Calculated properties

| formula | space group | functional | remark | calculated electronic band gap [eV] | measured |
|---|---|---|---|---|---|
| Li2SiF6 | P42/mnm | hybrid DFT (HSE06) | - | 10.82 | - |
| MgNb5Rh6 | P2/m | DFT (r2SCAN) | - | 0.00 | - |
| PbMnIn2I6 | R3 | r²SCAN+U+rVV10 | - | 2.32 | - |
| MgCoMn3O8 | C2/m | hybrid DFT (HSE06) | In HSE06's run a moment on Co fell from 1.80 to 0.03 μB. In many like cases that we examined, a state that kept its moment lay lower in HSE06, so this gap may be a higher state's, and far off | 2.81 | - |
| Li4Dy3HoTe8 | R-3m | hybrid DFT (HSE06) | 4f levels left out | 1.54 | - |
| Ce2K3MgS6 | C2/m | hybrid DFT (HSE06) | - | 0.12 | - |
| CuLi2Pa2S6 | C2/m | DFT (r2SCAN) | - | 0.55 | - |
| Li3RaSb2 | C2/m | hybrid DFT (HSE06) | - | 0.48 | - |
| Ba2NpO6Sc | C2/m | hybrid DFT (HSE06) | - | 2.77 | - |
| MgO9Ru2Sr3 | P2_1/c | hybrid DFT (HSE06) | - | 2.57 | - |
| Ba3Mn2MoO9 | P-3m1 | hybrid DFT (HSE06) | - | 0.00 | - |
| TiSbS2 | C2/c | hybrid DFT (HSE06) | - | 0.00 | - |
| Cl6CsIrNa | P312 | hybrid DFT (HSE06) | - | 1.42 | - |
| CuSSe2SnY | Cmcm | hybrid DFT (HSE06) | - | 2.01 | - |
| CsPo4Rb2Ta | I-42m | r²SCAN+rVV10 | - | 1.31 | - |
| O11PbPt4Sr4 | P-1 | hybrid DFT (HSE06) | - | 1.80 | - |
| Ba4F14Zn3 | P-62m | hybrid DFT (HSE06) | - | 7.42 | - |
| NpO6Sr2Tl2 | C2/m | hybrid DFT (HSE06) | - | 3.27 | - |
| La6CuZn5 | Immm | DFT (r2SCAN) | - | 0.00 | - |
| AlLiP2Rb2 | Ibam | hybrid DFT (HSE06) | - | 2.62 | - |
| Br4CaH4Sr3 | P4mm | hybrid DFT (HSE06) | - | 4.82 | - |
| PdSe5Y6 | C2/m | hybrid DFT (HSE06) | - | 0.00 | - |
| RbBiMgTe3 | P21/m | r²SCAN+rVV10 | - | 1.68 | - |
| pyrochlore F6Hg2Ni2S | - | hybrid DFT (HSE06) | - | 3.16 | - |
| F8GaTl5 | F-43m | hybrid DFT (HSE06) | - | 4.65 | - |
| Ac4Co3FeO12 | P-1 | hybrid DFT (HSE06) | In HSE06's run a moment on Co fell from 1.57 to 0.16 μB. In many like cases that we examined, a state that kept its moment lay lower in HSE06, so this gap may be a higher state's, and far off | 1.83 | - |
| SeTe | Fddd | r²SCAN+rVV10 | - | 0.56 | Se0.5Te0.5 (alloy, P3121): optical gap 0.75 eV (approximate, nominal composition, optical absorption) |
| Cs2Li2O4Rh | Immm | hybrid DFT (HSE06) | - | 1.82 | - |
| BaCs2O7V2 | R-3m | hybrid DFT (HSE06) | - | 5.09 | - |
| Cs3NaMo2O8 | P-3m1 | GW (G0W0@r²SCAN) | - | 7.54 | - |
| Hf3S8Ti | R-3m | hybrid DFT (HSE06) | - | 1.39 | - |
| KCrCl2F | P4/mmm | hybrid DFT (HSE06) | - | 1.43 | - |